- CsRb3K2As2 (P3m1), +2% uniaxial strain along [0001]: DFT (PBEsol) density of states within about 0.2 eV of the Fermi energy 0.524 states/eV per atom, E_strained − E_unstrained 1.032 meV per atom, axial stress under uniaxial loading (tensile positive) 0.392 GPa
- VMoNi10 (P-1, No. 2): MACE-MPA-0 (machine-learned potential) aggregate shear-wave velocity VS 3.194 km/s, elastic Debye temperature θD 472.6 K
- Sc3GaO6 (Cmc21, No. 36), at 12 GPa: DFT (r2SCAN) atomic volume 10.4 Å3/atom
- Mg2AuNi (P4/mmm): hybrid DFT (HSE06) (remark: doubtful: it includes the strain energy of another functional's geometry) ΔEf -0.34 eV per atom
- ZrVSe4 (C2/m, No. 12): r2SCAN+rVV10 min. optical phonon freq. at Γ (imag. as negative) 82.80 1/cm
- Ni2Ga (I4/mcm, No. 140), at 8 GPa: DFT (LDA) density of states within about 0.2 eV of the Fermi energy 0.661 states/eV per atom
- MnCo (Pm-3m, No. 221), +3.6% biaxial strain in the (110) plane: optB88-vdW atomic volume 12.0 Å3/atom
- Mg4Ga4PN3 (I4mm, No. 107): BEEF-vdW atomic volume 15.1 Å3/atom